DFT results

D022 MoNi3 (I4/mmm), (100) surface, 7.1 Å film by MACE-MPA-0 (machine-learned potential) => surface formation energy 2.6 J m⁻²
FeNi5 (P4/mmm), (110) surface, 6.9 Å film by DFT (LDA) (remark: doubtful: it includes the strain energy of another functional's geometry) => surface formation energy 3.1 J m⁻²